We ran r2SCAN on V_N defect in the interface region of Si₃N₄ on Si(001) (within a-Si₃N₄, 2.1 Å beyond interface 1, first shell of 3 Si) (remark: one site in one model; shallow levels aren't counted) and found that its equilibrium trap charge state with EF at Ev of Si is 1 e and its defect charge state with the Fermi level at the Si conduction band edge is 0.00 e.